First-principles data

Formula & Space group & System & Method & Remark & Result \\
\hline
a free-standing (101) film of 8 cation layers cut from polar orthorhombic (Pca21) Hf0.5Zr0.5O2 & - & polar axis c, Hf and Zr in alternate planes, at -3% biaxial strain, with 1 × (OH⁻ added on the positive face and H⁺ added on the negative face) per 35 Å² cell & one-shot HSE06 on r²SCAN+rVV10 orbitals and geometries & not checked against measurements; rough, as the bare film leaves this phase & ΔE per surface charge pair added by H$_{2}$O uptake, vs. the bare slab (negative if favorable) -2.387 eV \\
amorphous In-Ga-Zn oxide (In:Ga:Zn = 10:1:1) & - & O atom (bonded to 4 In; 3.02 Å from the defect) (the higher in shift of 2 such) at an O vacancy (charge +2; the missing O was bonded to 4 In; nearest metals In at 2.1 Å, In at 2.3 Å, In at 2.7 Å, In at 2.9 Å and In at 3.2 Å) & r2SCAN & not checked against measurements; a learned potential made the glass; without the cell's charged background, about 0.2 eV higher per unit of positive charge; with the core hole its sign may differ & O 1s BE shift (initial state only) vs. mean O BE of the defect-free film 0.10 eV; initial-state contribution to the O 1s binding energy shift, referenced to the same atom with no defect present 0.05 eV \\
Rh & Fm-3m & in tension along [111], other stresses relaxed & r2SCAN & run without spin, though a magnetic state lies lower at the highest stress; past the first instability in r2SCAN & true stress at 10% elongation 32.1 GPa; true stress at 12.5% elongation 35.6 GPa; true stress at 15% elongation 37.8 GPa; true stress at 17.5% elongation 39.1 GPa; true stress at 20% elongation 39.7 GPa; true stress at 22.5% elongation 39.6 GPa \\
bare Ru(0001) & - & reaction [CH3S]* + Ru(tmm)(CO)3 → [CH3S]Ru(tmm)(CO)2* + CO (Ru(tmm)(CO)3 = tricarbonyl(trimethylenemethane)ruthenium) at a full inhibitor layer of methanethiol (bound by MeSH → CH3S* + ½ H2; 6.3 per nm²), 1.57 nm² cell, gas at 10 Pa & transition-state theory on rev-vdW-DF2//r²SCAN+rVV10 & not checked against measurements; an unconfirmed saddle; with estimated vibrations & Arrhenius E$_{a}$ of the reaction from the adsorbed state at 250 °C 1.92 eV; common logarithm of the forward reaction rate coefficient (per second, from the adsorbed state) at 250 °C -6.0; log10 of the backward rate constant (s⁻¹) at 250 °C 10.7; log10 of the reaction probability at 250 °C -21.9 \\
180° DW on (11$\bar{2}$0) in wurtzite-type Al$_{0.500}$Mg$_{0.250}$Hf$_{0.250}$N & - & the armchair inversion boundary, one random arrangement of 240 sites & r²SCAN+rVV10 & - & Al mean bond length (domain interior) 1.916 Å; Mg mean bond length (domain interior) 2.071 Å; Hf mean bond length (domain interior) 2.071 Å; d$_{mean}$(Al) at the domain wall 1.918 Å; d$_{mean}$(Mg) at the domain wall 2.082 Å; d$_{mean}$(Hf) at the domain wall 2.075 Å \\
gas-phase reaction Hf(CH3)2Cp2 + cyclo[NHSiH2NHSiH2] → Hf(NHSiH2NHSiH2CH3)(CH3)Cp2 & - & second reactant: a molecular model of a silazane ring of two Si; surface modeled: silicon nitride & r²SCAN-D4//ωB97X-D3(BJ) & not checked against measurements; a structure keeps a stray imaginary mode & enthalpy change from reactants to products at 298 K -155.2 kJ mol⁻¹ \\
dissociation of adsorbed CH₂CNCH into CH₂CNC* and H* on Al-terminated RuAl(100) & - & - & RPBE//rev-vdW-DF2 & not checked against measurements & ΔE$_{rxn}$ (species adsorbed separately) 0.76 eV \\
Cu/1T-PtSe$_{2}$ monolayer with one upper-face Se monovacancy (one Cu atom, no substrate) & - & - & rev-vdW-DF2 on r²SCAN+rVV10 geometries & the same calculation in r2SCAN+rVV10 missed its lab check & maximum binding energy over all sites, relative to the free atom (positive = bound) 3.22 eV; most favourable site energy, adatom on the perfect sheet taken as zero -1.49 eV \\